Computed values

crystal; functional; remark; thermochemical threshold Eth(0 K) [eV]
gas-phase dissociative ionization e⁻ + GaMe(OEt) → Ga(OEt)⁺ + CH3 + 2 e⁻; PBE0-D3(BJ)//ωB97X-D3(BJ); not checked against measurements; 9.64